Q: What does r²SCAN molecular dynamics give for the recoil ejection of Zn from the surface of rearranged form of fluorinated wurtzite ZnO(10-10), with F (kick along the outward normal to the Zn atom, which has 4 Zn-F and 1 Zn-O bonds to the surface and lies 1.34 Å below the highest atom, 1.34 nm² cell at 0 K, one trajectory after a recoil of 4.854 eV, the departing fragment being the kicked atoms with any ligands that hung on them, less any that have broken away) (remark: may be off, as the trajectory didn't conserve energy well)?
A: The rise of the departing fragment at 15.32 fs is 0.55 angstrom, the rise of the departing fragment at 33 fs is 1.06 angstrom, the rise of the departing fragment at 50.99 fs is 1.50 angstrom, the rise of the departing fragment at 74.99 fs is 2.01 angstrom, the rise of the departing fragment at 104.99 fs is 2.53 angstrom and the rise of the departing fragment at 152.99 fs is 3.03 angstrom.

Q: What does r²SCAN molecular dynamics give for the recoil ejection of Hf from the surface of rearranged form of bare monoclinic HfO2(001), then modified (O replaced by S: 8.5 per nm²) (kick along the outward normal to the Hf atom, which has 2 Hf-O and 4 Hf-S bonds to the surface and lies 1.38 Å below the highest atom, 1.06 nm² cell at 0 K, one trajectory after a recoil of 14.1 eV, the departing fragment being the kicked atoms with any ligands that hung on them, less any that have broken away) (remark: may be off, as the trajectory didn't conserve energy well)?
A: The rise of the departing fragment at 123.25 fs is 3.50 angstrom, the rise of the departing fragment at 153.25 fs is 4.01 angstrom, the rise of the departing fragment at 204.25 fs is 4.50 angstrom and the rise of the departing fragment at 303.25 fs is 5.01 angstrom.

Q: What does r²SCAN molecular dynamics give for the recoil ejection of SiO2(OH)2 from the surface of 2×1-reconstructed Si0.5Ge0.5(100) with one H on each dimer atom, modified by adding O at 13.1 per nm² (kick along the outward normal to the group SiO2(OH)2 as a whole with ligands that it shared with its neighbours, which has 1 O-Ge and 1 O-Si bonds to the surface and whose Si lies 1.80 Å below the highest atom, 1.22 nm² cell at 0 K, one trajectory after a recoil of 12.43 eV, the departing fragment being the kicked atoms with any ligands that hung on them, less any that have broken away) (remark: may be off, as the trajectory didn't conserve energy well)?
A: The rise of the departing fragment at 11.8 fs is 0.57 angstrom, the rise of the departing fragment at 23.8 fs is 1.04 angstrom, the rise of the departing fragment at 40.3 fs is 1.51 angstrom, the rise of the departing fragment at 65.54 fs is 2.00 angstrom, the rise of the departing fragment at 112.96 fs is 2.50 angstrom and the rise of the departing fragment at 164.82 fs is 3.34 angstrom.

Task: estimate the r²SCAN molecular dynamics result for the recoil ejection of SiCl from the surface of β-Si3N4(0001) functionalized with 6.0 Cl/nm² and 6.0 NH/nm² (single trajectory, 33.22 eV kick to the whole SiCl group along the outward normal (3 Si-N surface bonds, Si 1.80 Å below the topmost atom), 1.50 nm² cell at 0 K, fragment taken as the kicked atoms with the ligands they carried, less any lost on the way).
Answer: rise of the departing fragment at 43.42 fs 3.52 angstrom, rise of the departing fragment at 50.99 fs 4.02 angstrom, rise of the departing fragment at 58.83 fs 4.51 angstrom, rise of the departing fragment at 101.38 fs 5.00 angstrom and rise of the departing fragment at 119.38 fs 5.51 angstrom

Task: estimate the r²SCAN molecular dynamics result for the recoil ejection of SiF3 from the surface of hydrogen-terminated silicon (111) surface (one H per topmost atom) after uptake of 5.2 HF per square nanometer (kick along the outward normal to the group SiF3 as a whole, which has 1 Si-Si bond to the surface and whose Si lies 1.13 Å below the highest atom, 1.15 nm² cell at 0 K, one trajectory after a recoil of 6.271 eV, the departing fragment being the kicked atoms with any ligands that hung on them, less any that have broken away).
Answer: rise of the departing fragment at 14.8 fs 0.55 angstrom, rise of the departing fragment at 28.3 fs 1.03 angstrom, rise of the departing fragment at 43.3 fs 1.51 angstrom, rise of the departing fragment at 61.3 fs 2.02 angstrom, rise of the departing fragment at 82.3 fs 2.52 angstrom and rise of the departing fragment at 109.3 fs 3.01 angstrom

Task: estimate the r²SCAN molecular dynamics result for the recoil ejection of SiF(OH) from the surface of rearranged amorphous SiO2 with free OH, then modified by adding 0.7 HF per nm² (single trajectory, 18.65 eV kick to the whole SiF(OH) group along the outward normal (2 Si-O surface bonds, Si 1.39 Å below the topmost atom), 1.45 nm² cell at 0 K, fragment taken as the kicked atoms with the ligands they carried, less any lost on the way) (remark: a learned potential made the glass).
Answer: rise of the departing fragment at 7.19 fs 0.53 angstrom, rise of the departing fragment at 15.5 fs 1.06 angstrom, rise of the departing fragment at 23.93 fs 1.52 angstrom, rise of the departing fragment at 36.54 fs 2.01 angstrom, rise of the departing fragment at 61.71 fs 2.50 angstrom and rise of the departing fragment at 103.71 fs 3.00 angstrom